DFT results

Calculations on threefold vacancy beside Y in HfO2 at Δμ(O) = −2 eV with VASP (PBEsol, Makov-Payne) (remark: Fermi level 2 eV below the conduction edge) yield a ΔE$_{form}$ of 2.33 eV.